Within GGA-PBEsol, the (101) surface of Sc4ZrNi5 in P4/mmm (9.2 Å film) is found to have a surface energy per unit area of 2.0 J/m^2.